Formula	Symmetry	System	Method	Remark	Result
monoclinic HfO2	P21/c	N on O's site next to Nb on Hf's site, charge +1, spin 1/2, on the O site with 3 Hf at a mean 2.08 Å, about C1 symmetry, nucleus: Hf with 6 O at 2.04 to 2.24 Å and 1 N at 2.17 Å, 2.17 Å from the atom with the most spin	PBEsol on HSE06 geometries	hardly checked against measurements for such a metal; this charge is never the stable one; the isotropic part lacks core polarization	isotropic hyperfine coupling constant of ¹⁷⁷Hf -14.6 MHz; dipolar ¹⁷⁷Hf hyperfine coupling constant T (A∥ = a_iso + 2T) 0.91 MHz
rhombohedral LaAlO₃	R3̄c	Sc_Al, ground-state configuration in each charge state	DD-r2SCAN	rough, as the host's stress is far from linear; not checked against measurements	relaxation volume in charge state +1 with the Fermi level at the valence band maximum 13.5 Å3; relaxation volume in charge state +1 with the Fermi level at the conduction band minimum 12.2 Å3
amorphous In-Zn oxide (In:Zn = 1:2)	-	Zn atom (bonded to 4 O; 2.76 Å from the defect) at an O vacancy holding one H (charge +1; as H on metal; the missing O was bonded to 1 In and 3 Zn; nearest metals Zn at 1.9 Å, Zn at 1.9 Å, In at 2.4 Å, Zn at 2.8 Å and In at 3.0 Å)	HSE06 on r2SCAN geometries	such values missed their lab check; a learned potential made the glass; includes a lasting rearrangement of the glass	nuclear quadrupole coupling constant C_Q of ⁶⁷Zn 19.6 MHz
Si₃Ge (P-4m2) doped with indium to 1.9×10²⁰ cm⁻³ (0.521% of the silicon sites)	-	chemically ordered alloy, supercell of neutral dopants, mm2 dopant site with 2 Si and 2 Ge nearest neighbors, lattice constants from undoped r2SCAN, SOC not included	r2SCAN	not checked against measurements; another form is close in energy, and other methods may prefer it	E_VBM − E_F of the pure host at equal hole concentration with a homogeneous compensating background charge 0.124 eV
single gold atom supported on bare m-ZrO₂(1̄11)	-	-	PBEsol	the same calculation in r2SCAN+rVV10 missed its lab check on barriers	hopping barrier along the easiest diffusion direction 0.327 eV; hopping diffusion barrier E_hop along the next-easiest direction after the easiest 0.446 eV
InGaZnO4	P2/m	Hf on In's site next to Zn on Ga's site, Ga and Zn ordered in rows, charge +1, spin 1/2, on the In site with 6 O at a mean 2.19 Å, about Cs symmetry, nucleus: Zn with 5 O at 1.96 to 2.20 Å, 2.05 Å from the atom with the most spin, mean of 2 alike	HSE06	-	eQV_zz/h (⁶⁷Zn) 17.3 MHz; quadrupolar asymmetry parameter η_Q 0.38; Voronoi spin population of the atom -0.003 electrons; l = 0 projected spin population in the atom's PAW sphere -0.003 electrons; p contribution to the site's PAW-sphere spin magnetisation -0.005 electrons; integrated d spin density inside the atomic PAW sphere 0.005 electrons
a-In-Ga-O (cation ratio In:Ga = 1:5)	-	O atom (bonded to 2 Ga at 1.77 to 1.81 Å), quenched sample no. 6, free of defects	r2SCAN	such values missed their lab check; a learned potential made the glass	¹⁷O C_Q 5.05 MHz; η_Q 0.46
wurtzite Al₀.₇₅Sc₀.₂₅N with 2.08% Mg and 2.08% Zr on the cation sublattice	-	zero stress, single Al₃₄Sc₁₂ZrMgN₄₈ SQS, homogeneous polarization switching via the nonpolar h-BN-like phase	r2SCAN+rVV10	-	V/N_cation at the transition state 21.67 Å3; transition-state c/a ratio 1.292; theoretical electronic band gap (at the transition state) 2.30 eV
alpha-AlF₃	-	Ca_Al	HSE06	a further charge may be stable; not checked against measurements	lowest charge state that is stable -1 e
t-phase Hf₀.₇₅Zr₀.₂₅O₂ (P42/nmc) with 12.5% Y (cation-site basis) and 3.12% compensating O vacancies (O-site basis)	-	fully relaxed Hf₂₁Zr₇Y₄O₆₂ supercell, one special quasi-random structure	r2SCAN	not checked against measurements; the tetragonal cell is distorted, and is tetragonal only on average	one third of the trace of the optical dielectric tensor 4.69
single Au adatom on 1.5% biaxially tensile-strained Ir(111)	-	-	r2SCAN+rVV10	this method missed its lab check on metal adatoms; the program warned about an electronic state	ΔE_ads from the free atom (negative = exothermic) -3.511 eV
O_i near the a-HfO₂/a-InGaZnO₄ interface	-	4.5 Å from interface 2 in a-InGaZnO₄, bonded to 2 O for q = +2 and to 1 In + 2 Zn for q = -2	HISS	one site in one model; a metastable level in HSE06; its depth differs with its charge; the same calculation in HSE06 missed its lab check	(0/-1) charge transition level above the a-InGaZnO₄ VBM 2.36 eV
gaseous MnCp(CO)2(CNMe)	-	name: dicarbonyl(cyclopentadienyl)(methyl isocyanide)manganese	binary-encounter-Bethe (BEB) theory on G0W0 levels//ωB97X-D3(BJ)	not checked against measurements	total electron-impact ionization cross section at 50 eV 27.3 Å²; total electron-impact ionization cross section at 70 eV 29.5 Å²; total electron-impact ionization cross section at 100 eV 29.4 Å²; total electron-impact ionization cross section at 200 eV 24.3 Å²; total electron-impact ionization cross section at 500 eV 14.8 Å²; total electron-impact ionization cross section at 1000 eV 9.11 Å²
ordered Hf₀.₅Zr₀.₅O₂	Pc	La_Zr-Ta_Hf associate, ordered alloy, ground-state structure in each charge state	HSE06	the supercell may bias an open shell's anisotropy; not checked against measurements	lowest principal value of the force dipole tensor at defect charge q = -1, Fermi level at the top of the valence band (positive when it dilates the crystal) 10.8 eV; intermediate principal value of the elastic dipole tensor (positive = expansive) for charge state -1, Fermi level at the VBM 17.0 eV; P_max(q = -1, E_F = E_VBM), largest eigenvalue of the elastic dipole tensor (positive = expansion) 22.1 eV
cuprite (Cu₂O)	-	Cl_O-Cl_O associate, charge state 0	r2SCAN	such values missed their lab check, which had only other elements	initial-state ΔBE(Cu 2p) vs. defect-free crystal (single atom at r = 1.3 Å from defect center) 0.07 eV; initial-state contribution to the Cu 2p XPS binding-energy shift from the pristine crystal, averaged over 2 atoms 1.8 Å from the defect centre -0.16 eV; initial-state Cu 2p BE shift vs. pristine bulk (one atom at 3.0 Å from the defect center, lower-valued of 2 distinct environments there) -0.39 eV; initial-state Cu 2p core-level binding energy shift relative to the pristine crystal, averaged over 2 atoms at 3.0 Å from the defect center (higher value of 2 inequivalent site types at that distance) 0.53 eV; initial-state ΔBE(Cu 2p) vs. defect-free crystal (single atom at r = 3.3 Å from defect center) 0.41 eV; initial-state Cu 2p core-level binding energy shift relative to the pristine crystal, averaged over 2 atoms at 4.0 Å from the defect center (lower value of 2 inequivalent site types at that distance) -0.49 eV
a-Ga-Zn-O (cation ratio Ga:Zn = 1:5)	-	O atom (bonded to 1 Ga and 3 Zn; 3.77 Å from the defect) at interstitial H (charge -1; as a hydroxyl; nearest metals Zn at 2.4 Å, Zn at 2.5 Å, Zn at 2.5 Å, Zn at 2.8 Å and Zn at 3.1 Å)	r2SCAN	such values missed their lab check; a learned potential made the glass; it may ionize in a larger cell; metals trap two of the electrons, and in HSE06 such forms are almost never as stable as charge +1	¹⁷O C_Q -2.65 MHz; η_Q 0.87
wurtzite ZnS doped with 41.7% Mg on the cation sites	-	cell relaxed to zero stress, single Zn₂₈Mg₂₀S₄₈ SQS, lowest-energy polarization inversion path found with no imposed uniformity, 48 f.u.	PBEsol	not checked against measurements	ferroelectric switching barrier 64.5 meV per formula unit
fluorinated rutile TiO₂ (110) surface in reconstructed form, terminal and bridging F present, with 3.5 O per nm² replaced by 2 F each	-	cell area 1.15 nm²	RPBE//r2SCAN+rVV10	a rebuilt layer, which a real surface needn't reach; sensitive to the slab's thickness	shift of the vacuum level from the unmodified surface, relative to the potential deep in the slab -0.09 eV
TaN	P6̄2m	mode I cleavage on (0001), ε phase, asymmetric cut through a single atomic plane shared between the sides, N outermost on one face, Ta with N on the opposite face	r2SCAN	this cut was chosen for its relaxed work, and a flat one may break fewer bonds	dangling-bond density of the as-cut surface 29.9 per nm²
amorphous Ga-Zn oxide (Ga:Zn = 5:1)	-	O atom (bonded to 3 Ga; 3.98 Å from the defect) at interstitial H (charge -1; as a hydroxyl; nearest metals Ga at 2.3 Å, Ga at 2.5 Å, Ga at 2.6 Å, Zn at 2.7 Å and Ga at 2.9 Å)	r2SCAN	not checked against measurements; a learned potential made the glass; metals trap two of the electrons; without the cell's charged background, about 0.2 eV higher per unit of positive charge; with the core hole its sign may differ	O 1s binding energy shift without final-state effects, relative to the O average in the defect-free film 0.06 eV; initial-state O 1s core-level binding energy shift relative to the same atom in the defect-free structure 0.03 eV
zinc-blende GaSb	F-43m	Sn on Sb's site, charge -1	r2SCAN	-	Sn-Ga bond length (4 nearest Ga atoms) 2.60 Å; stretching force constant between tin and each of its 4 nearest gallium atoms 6.3 eV/Å²
tetragonal (P42/nmc) ZrO2 with La on 3.12% of the cation sites and H on 1.56% of the anion sites	-	stress-free, one quasi-random Zr31LaO63H cell	PBEsol	not checked against measurements	short lattice constant of the pseudocubic cell 5.086 Å; intermediate-length cell edge in the pseudocubic setting 5.086 Å; pseudocubic long-axis length 5.194 Å
2×1-reconstructed Si(100) surface with each dimer atom capped by a single hydrogen atom	-	reaction Si-H* + AlH3(NMe3) → Si-AlH2(NMe3)* + H2 (ligand exchange on a hydrogen-ended surface), simulation cell of area 1.18 nm²	RPBE//r2SCAN+rVV10	not checked against measurements; includes a rearrangement after desorption	gaseous product desorption energy -0.22 eV
clean W(110) surface	-	C atom (bonded to 3 H and Al, and to W of the surface; one of 3 alike) of intact adsorbed AlMe3, 0.88 nm⁻² coverage	r2SCAN ΔSCF on r2SCAN+rVV10 geometries	not checked against measurements; at best metastable, as a reacted form is lower	ΔBE(C 1s) vs. C bonded to 3 H and Al in AlMe3(g) (adsorbate-free surface work function added) -1.18 eV; initial-state part of the C 1s shift (relative to C bonded to 3 H and Al in gaseous AlMe3, after adding the adsorbate-free surface's work function) 1.69 eV; final-state (screening) part of the C 1s shift (relative to C bonded to 3 H and Al in gaseous AlMe3, after adding the adsorbate-free surface's work function) -2.87 eV